GeBiGaS4 in #119, P = 1.5 GPa | vdW-DF-cx | theoretical band gap: 0.00 eV
MgGeTe3 in #6, (001) biaxial strain, ε∥ = +2.4%, ε⊥ = 0 | rev-vdW-DF2 | theoretical band gap: 0.31 eV